According to BEEF-vdW, Ba<sub>8</sub>Pd<sub>3</sub>P (No. 166) has an electronic density of states near the Fermi level (within about 0.4 eV) of 0.802 states/eV per atom.